When LaPt<sub>2</sub>Sn<sub>2</sub> (P4/nmm, No. 129) (element: La) is calculated with PET-MAD, harmonic (on a structure that the potential relaxed and DFT didn't), the lowest Γ-point optical phonon frequency from a machine-learned potential (negative if imaginary) is -47 cm-1, the highest zone-centre mode wavenumber from an ML force field neglecting LO/TO splitting is 188 cm-1, the lowest cell-doubling zone-boundary phonon frequency (MLIP, imaginary modes shown as negative) is -48 cm-1, the wavenumber of the largest imaginary mode from a machine-learned force field (written as negative, 0 if absent) is -48 cm-1 and the highest phonon frequency from a machine-learned interatomic potential is 194 cm-1. We ran a learned potential, harmonic, on a structure that the potential relaxed and DFT didn't on LiRh<sub>6</sub>P<sub>4</sub> (P-6m2, No. 187) and found that its lowest Γ-point optical phonon frequency from a machine-learned potential (negative if imaginary) is 61 cm-1, its highest zone-centre mode wavenumber from an ML force field neglecting LO/TO splitting is 444 cm-1, its lowest cell-doubling zone-boundary phonon frequency (MLIP, imaginary modes shown as negative) is 45 cm-1, its wavenumber of the largest imaginary mode from a machine-learned force field (written as negative, 0 if absent) is 0 cm-1, its highest phonon frequency from a machine-learned interatomic potential is 444 cm-1 and its ⟨ω<sub>ph</sub>⟩ (ML potential) is 228 cm-1. When CaBe<sub>2</sub>Sb<sub>2</sub> (P-3m1, No. 164) (element: Sb) is calculated with a learned potential, harmonic, on a structure that the potential relaxed and DFT didn't, the lowest Γ-point optical phonon frequency from a machine-learned potential (negative if imaginary) is 50 cm-1, the highest zone-centre mode wavenumber from an ML force field neglecting LO/TO splitting is 425 cm-1, the lowest cell-doubling zone-boundary phonon frequency (MLIP, imaginary modes shown as negative) is -14 cm-1, the wavenumber of the largest imaginary mode from a machine-learned force field (written as negative, 0 if absent) is -14 cm-1 and the highest phonon frequency from a machine-learned interatomic potential is 461 cm-1. We ran PET-MAD, harmonic, on a structure that the potential relaxed and DFT didn't on Li<sub>8</sub>SrSi (R-3m, No. 166) (element: Sr) and found that its lowest Γ-point optical phonon frequency from a machine-learned potential (negative if imaginary) is 74 cm-1, its highest zone-centre mode wavenumber from an ML force field neglecting LO/TO splitting is 402 cm-1, its lowest cell-doubling zone-boundary phonon frequency (MLIP, imaginary modes shown as negative) is 32 cm-1, its wavenumber of the largest imaginary mode from a machine-learned force field (written as negative, 0 if absent) is 0 cm-1, its highest phonon frequency from a machine-learned interatomic potential is 406 cm-1 and its ⟨ω<sub>ph</sub>⟩ (ML potential) is 234 cm-1. We ran PET-OMat, harmonic, on a structure that the potential relaxed and DFT didn't on GdOsH<sub>8</sub> (I4mm, No. 107) (element: H) and found that its lowest Γ-point optical phonon frequency from a machine-learned potential (negative if imaginary) is 65 cm-1, its highest zone-centre mode wavenumber from an ML force field neglecting LO/TO splitting is 2061 cm-1, its lowest cell-doubling zone-boundary phonon frequency (MLIP, imaginary modes shown as negative) is -188 cm-1 and its highest phonon frequency from a machine-learned interatomic potential is 2061 cm-1. When Ca<sub>3</sub>TiNb<sub>2</sub>O<sub>10</sub> (P2<sub>1</sub>/m, No. 11) is calculated with a learned potential, harmonic, on a structure that the potential relaxed and DFT didn't, the lowest Γ-point optical phonon frequency from a machine-learned potential (negative if imaginary) is -84 cm-1, the highest zone-centre mode wavenumber from an ML force field neglecting LO/TO splitting is 901 cm-1, the lowest cell-doubling zone-boundary phonon frequency (MLIP, imaginary modes shown as negative) is -85 cm-1, the wavenumber of the largest imaginary mode from a machine-learned force field (written as negative, 0 if absent) is -85 cm-1 and the highest phonon frequency from a machine-learned interatomic potential is 902 cm-1. We ran a learned potential, harmonic, on a structure that the potential relaxed and DFT didn't on NaBe4P3 (Cmcm) (element: Na) and found that its lowest Γ-point optical phonon frequency from a machine-learned potential (negative if imaginary) is 106 cm-1, its highest zone-centre mode wavenumber from an ML force field neglecting LO/TO splitting is 635 cm-1, its lowest cell-doubling zone-boundary phonon frequency (MLIP, imaginary modes shown as negative) is 75 cm-1, its wavenumber of the largest imaginary mode from a machine-learned force field (written as negative, 0 if absent) is 0 cm-1, its highest phonon frequency from a machine-learned interatomic potential is 650 cm-1 and its ⟨ω<sub>ph</sub>⟩ (ML potential) is 352 cm-1. When KAg<sub>2</sub>As (P4/nmm, No. 129) is calculated with a learned potential, harmonic, on a structure that the potential relaxed and DFT didn't, the lowest Γ-point optical phonon frequency from a machine-learned potential (negative if imaginary) is 40 cm-1, the highest zone-centre mode wavenumber from an ML force field neglecting LO/TO splitting is 236 cm-1, the lowest cell-doubling zone-boundary phonon frequency (MLIP, imaginary modes shown as negative) is 25 cm-1, the wavenumber of the largest imaginary mode from a machine-learned force field (written as negative, 0 if absent) is 0 cm-1, the highest phonon frequency from a machine-learned interatomic potential is 239 cm-1 and the ⟨ω<sub>ph</sub>⟩ (ML potential) is 115 cm-1.